Calculated properties

Crystal, Symmetry, System, Theory, Remark, Result
AlBaFO4Sr2, I4/mcm, "substitutional In on the Sr site (InSr), 1 out of 8", HSE06, -, lattice constant a 6.896 angstrom; cell length c 11.19 angstrom; average distance from the dopant site to its 8 nearest neighbors 2.662 angstrom; relative variation of the volume per atom -0.242 %
ScIn6GaN8, C2/m, "neutral N interstitial, 32-atom cell", LDA, "doubtful: the moment doesn't fit the electron count, so bands are partly filled on this k-mesh", total spin moment ms of the cell 0.875 μB; maximum spin magnetic moment on a single atom 0.308 μB
W5RuIr4, P4/mmm, -, PET-OMat-S (machine-learned potential), -, volume 15.2 A^3/atom
Pb4SSe3, P21/m, "neutral Se vacancy (site 3 of 3), 32-atom cell", r2SCAN0, -, calculated largest energy gap near the Fermi level 1.219 eV; calculated occupied-unoccupied gap 1.219 eV
Ir5V, Cmmm, "(100) slab, film thickness 5.7 Å", r2SCAN+SOC, -, electron work function 5.16 eV
BaCu2GaS4, I-42m, -, PBEsol, -, volume 20.3 A^3/atom
Mg3PtGa3Ge2, P-62m, "As substituting for Ge, 25% As", GAM, -, electronic DOS in a window of about ±0.4 eV centered on the Fermi energy 0.324 states/eV per atom
La2Pd4InAl, P-3m1, "(10-10) surface, 11.7 Å film", WC, -, electron work function 3.11 eV
ordered TaWS0.5Se3.5, P3m1, "neutral W vacancy (VW) (next to 6 Se), 48-atom cell, chemical potentials of the pure elements", HSE06+D3(BJ), doubtful: it includes the strain energy of another functional's geometry, formation energy E_f 5.72 eV
IrMo, P4/mmm, "(110) slab, film thickness 5.8 Å", r2SCAN+SOC, -, electronic DOS in a window of about ±0.2 eV centered on the Fermi energy 1.031 states/eV per atom
ordered AlTeCl0.5Br0.5, Cm, "neutral Cl vacancy (VCl), 36 atoms/cell", PBEsol+SOC, doubtful, calculated largest energy gap near the Fermi level 0.827 eV
A15 GeV3, -, "substitutional Rh on the vanadium site (Rh_V), 1 out of 24", r2SCAN, -, lattice constant a 4.732 angstrom; average distance from the dopant site to its 14 nearest neighbors 2.770 angstrom; relative variation of the volume per atom -0.233 %
Mg2IrSi2, P4/mbm, "neutral Si vacancy, 40-atom cell, from the pure elements", PBEsol, -, formation energy E_f 2.66 eV
BaS4Ti, C2/c, -, PBEsol, without LO-TO splitting, highest optical phonon frequency at Γ 501 1/cm
Ag2CuNTe4, P-421m, -, PBEsol, -, electronic DOS in a window of about ±0.4 eV centered on the Fermi energy 0.512 states/eV per atom
CsO, Cmce, "(110) surface, 10.6 Å film", LDA, doubtful: it includes the strain energy of another functional's geometry, surface energy σ 0.34 J/m2